When BiNa₂SeTe₃Y (space group Pm, monoclinic) (+2% biaxial strain in the (010) plane, other dimensions held) is calculated with PBEsol (remark: without LO-TO splitting), the highest Γ-point phonon frequency is 176 1/cm.
When Ba₃CaTe₄ (space group P4/mmm, tetragonal) is calculated with PBEsol, the ΔE_f is -1.7 eV per atom.
When Ta₄TiW₅ (space group P4/mmm, tetragonal) is calculated with HISS+SOC, the V/N is 17 Å³ per atom.
We ran PBEsol on CuIn₄Pt (space group I422, tetragonal) and found that its G_Hill is 26.68 GPa, its E_Hill is 73.30 GPa, its C11 is 143.8 GPa, its C12 is 79.90 GPa, its C13 is 74.38 GPa and its C33 is 127.0 GPa.
When MgS₂Zn (space group P4̄m2, tetragonal) is calculated with PBEsol (remark: without LO-TO splitting), the highest Γ-point phonon frequency is 349 1/cm.
We ran PBEsol on Lu3N2 (space group P-3m1) (on the lattice of Sc3N2) and found that its room-temperature resistivity is 13 uOhm cm.
We ran HISS+SOC on Fr₄P₂Zn (space group R3̄m, rhombohedral) (remark: without LO-TO splitting) and found that its highest Γ-point phonon frequency is 414 1/cm.
When Sc₂SeTe (space group P6₃/mmc, hexagonal) is calculated with HSE06, the ΔE_f is -1.5 eV per atom.
When Fe₂MnRh (space group I4/mmm, tetragonal) is calculated with PBEsol (remark: doubtful), the C12 is 172.8 GPa, the C13 is 118.5 GPa, the C33 is 281.9 GPa, the C44 is 150.9 GPa, the maximum atom-resolved spin moment is 2.732 μ_B and the Poisson's ratio (Voigt–Reuss–Hill average) is 0.234.
When TaRuBi (space group F-43m) is calculated with HSE06, the computed energy gap is 1.2 eV.
When AgCRuY₂ (space group P4/mmm, tetragonal) is calculated with optB88-vdW, the lowest optical-branch frequency at the BZ center (negative for an imaginary mode) is 49.99 1/cm.
When GaScSe₃TeZn (space group P1, triclinic) is calculated with PBEsol, the V/N is 27 Å³ per atom.